formula  space group  theory  mass per unit volume [g/cm3]  ΔE vs. competing phases [meV/atom]
BeGa2S4  I-4  DFT-PBEsol  3.51  -13